Computed values

LaEuIr$_{4}$ in F$\bar{4}$3m, cubic / DFT (r2SCAN) / bulk modulus K 184 GPa
Hg3MnSe4 in P-43m, double counting: following, kelvin: 600 / PBEsol+DMFT at 600 K / magnetic-ion contribution to the states at the poorer edge of that gap 0.0 %